Calculated properties

* LaAsO3 (space group P21/c): HSE06 calculated band gap 4.98 eV